{"formula": "α-Zr", "case": "(0001) surface plane, 15.4-Å-thick slab", "xc": "DFT (PBE)", "density of states within about 0.2 eV of the Fermi level [states/eV per atom]": 1.333}
{"formula": "Nb2WMo2", "sg": "C2/m, no. 12", "case": "(110) surface plane, 8.5-Å-thick slab", "xc": "DFT (PBE)", "density of states within about 0.2 eV of the Fermi level [states/eV per atom]": 0.845}
{"formula": "Ta2NbGe6", "sg": "C222", "case": "(001) surface, 20.4 Å film", "xc": "DFT (r2SCAN)", "density of states within about 0.2 eV of the Fermi level [states/eV per atom]": 0.538}
{"formula": "1T-CrTe2", "sg": "P-3m1", "case": "sheet, 2 layers", "xc": "DFT-LDA", "density of states within about 0.2 eV of the Fermi level [states/eV per atom]": 0.651, "spin polarisation near the Fermi level [%]": 49.34, "largest spin moment on one atom [μB]": 3.169}
{"formula": "fluorite-type CoSi2", "sg": "Fm-3m, no. 225", "case": "(111) surface plane, 9.2-Å-thick slab", "xc": "DFT (PBEsol)", "density of states within about 0.2 eV of the Fermi level [states/eV per atom]": 0.648}
{"formula": "TiMoPt2Ni2", "sg": "Cm, no. 8", "case": "(010) surface plane, 5.5-Å-thick slab", "xc": "DFT (PBEsol)", "density of states within about 0.2 eV of the Fermi level [states/eV per atom]": 0.947}
{"formula": "Zr4CN3", "sg": "C2/m, no. 12", "case": "(010) surface plane, 4.9-Å-thick slab", "xc": "DFT (PBEsol)", "density of states within about 0.2 eV of the Fermi level [states/eV per atom]": 0.466}
{"formula": "CaGaAl2As", "sg": "P3m1, no. 156", "case": "(11-20) surface plane, 6.3-Å-thick slab", "xc": "DFT-LDA", "density of states within about 0.2 eV of the Fermi level [states/eV per atom]": 0.419}
{"formula": "Hf2WTiC4", "sg": "C2/m, no. 12", "case": "(010) surface plane, 4.8-Å-thick slab", "xc": "DFT (PBE)", "density of states within about 0.2 eV of the Fermi level [states/eV per atom]": 0.492}
{"formula": "L10 NiFe", "sg": "P4/mmm", "xc": "BLYP", "density of states within about 0.2 eV of the Fermi level [states/eV per atom]": 0.642, "mean Fermi velocity [10⁵ m/s]": 4.500, "spin polarisation near the Fermi level [%]": -29.99, "largest spin moment on one atom [μB]": 2.497, "experimental value": "Fe0.5Ni0.5 (alloy, Fm-3m): ordered moment 2.6 μB (for Fe, neutron diffraction and magnetometry)"}
{"formula": "NbSnS2Se2", "sg": "Pm, no. 6", "case": "2D form, number of layers: 3", "xc": "DFT (PBEsol)", "density of states within about 0.2 eV of the Fermi level [states/eV per atom]": 0.405}
{"formula": "MoRu", "sg": "P-6m2", "case": "(11-20) surface, 6.8 Å film", "xc": "DFT (PBE)", "density of states within about 0.2 eV of the Fermi level [states/eV per atom]": 1.188}
{"formula": "B2 AlPd", "sg": "Pm-3m, no. 221", "case": "(110) surface plane, 10.8-Å-thick slab", "xc": "DFT (PBEsol)", "density of states within about 0.2 eV of the Fermi level [states/eV per atom]": 0.343}
{"formula": "PdSi", "case": "(001) thin film, thickness of about 12 Å, with substitution of the outermost Si by Ge", "xc": "DFT (PBEsol)", "density of states within about 0.2 eV of the Fermi level [states/eV per atom]": 0.387}
{"formula": "CoNi3", "sg": "P6_3/mmc, no. 194", "case": "(0001) surface plane, 8.0-Å-thick slab", "xc": "WC", "density of states within about 0.2 eV of the Fermi level [states/eV per atom]": 1.394, "spin polarisation near the Fermi level [%]": -75.80, "largest spin moment on one atom [μB]": 1.841}
{"formula": "In2Bi", "sg": "P-6m2, no. 187", "case": "(11-20) surface plane, 5.4-Å-thick slab", "xc": "DFT (PBEsol)", "density of states within about 0.2 eV of the Fermi level [states/eV per atom]": 0.455}
{"formula": "3R-NbSe2", "sg": "R3m", "case": "sheet, 2 layers", "xc": "PBE+D3(BJ)", "density of states within about 0.2 eV of the Fermi level [states/eV per atom]": 0.874}
{"formula": "α-NiS", "sg": "P63/mmc", "case": "(10-10) surface, 11.9 Å film", "xc": "DFT (r2SCAN)", "density of states within about 0.2 eV of the Fermi level [states/eV per atom]": 0.661}
{"formula": "Pt2Mo-type VNi2", "sg": "Immm", "case": "(001) surface, 3.8 Å film", "xc": "DFT (r2SCAN)", "density of states within about 0.2 eV of the Fermi level [states/eV per atom]": 1.860}
{"formula": "hcp Cd", "sg": "P63/mmc", "xc": "SCAN", "density of states within about 0.2 eV of the Fermi level [states/eV per atom]": 0.198, "mean Fermi velocity [10⁵ m/s]": 15.14}
{"formula": "rutile VO2", "sg": "P42/mnm", "case": "(100) surface, 9.1 Å film", "xc": "DFT (PBEsol)", "density of states within about 0.2 eV of the Fermi level [states/eV per atom]": 0.418, "spin polarisation near the Fermi level [%]": 86.80, "largest spin moment on one atom [μB]": 1.036}
{"formula": "L12-ordered Au3Ag", "case": "(111) surface plane, 9.4-Å-thick slab", "xc": "DFT (PBEsol)", "remark": "doubtful", "density of states within about 0.2 eV of the Fermi level [states/eV per atom]": 0.257}
{"formula": "beta1-PdZn", "xc": "DFT (PBE)", "density of states within about 0.2 eV of the Fermi level [states/eV per atom]": 0.225, "mean Fermi velocity [10⁵ m/s]": 10.50}
{"formula": "Ti4NbRu5", "sg": "P4/m, no. 83", "xc": "DFT (PBEsol)", "remark": "doubtful", "density of states within about 0.2 eV of the Fermi level [states/eV per atom]": 0.346}
{"formula": "B1 HfC", "case": "(001) surface plane, 7.0-Å-thick slab", "xc": "DFT (PBE)", "density of states within about 0.2 eV of the Fermi level [states/eV per atom]": 0.163}
{"formula": "GeSi2C2Sn", "sg": "P3m1", "case": "(11-20) surface, 5.3 Å film", "xc": "PBE+D3", "density of states within about 0.2 eV of the Fermi level [states/eV per atom]": 0.275}
{"formula": "Li7Sn2", "sg": "Cmmm, no. 65", "case": "(110) surface plane, 11.9-Å-thick slab", "xc": "DFT (PBEsol)", "remark": "doubtful", "density of states within about 0.2 eV of the Fermi level [states/eV per atom]": 0.354}
{"formula": "InAl6", "sg": "C2/m", "xc": "PBE+D2", "density of states within about 0.2 eV of the Fermi level [states/eV per atom]": 0.396}
{"formula": "In2BP2As", "sg": "I-4m2, no. 119", "xc": "DFT (PBE)", "remark": "doubtful", "density of states within about 0.2 eV of the Fermi level [states/eV per atom]": 0.063}
{"formula": "InAlAs2", "sg": "P-3m1, no. 164", "xc": "DFT (r2SCAN)", "density of states within about 0.2 eV of the Fermi level [states/eV per atom]": 0.323, "mean Fermi velocity [10⁵ m/s]": 6.133}
{"formula": "TiNi2Al", "sg": "Fm-3m", "xc": "DFT (PBE)", "density of states within about 0.2 eV of the Fermi level [states/eV per atom]": 0.875, "mean Fermi velocity [10⁵ m/s]": 3.016}
{"formula": "NaCl-type YSb", "case": "(001) surface plane, 15.3-Å-thick slab", "xc": "DFT (PBE)", "density of states within about 0.2 eV of the Fermi level [states/eV per atom]": 0.127}